Crystal, Symmetry, Case, Method, D(E) averaged from about 0.4 eV below to about 0.4 eV above EF [states/eV per atom]
tetragonal HfNi2Si2, "I4/mmm, no. 139", "Ga(Si) center, substitution level 1/10", r2SCAN+rVV10, 0.531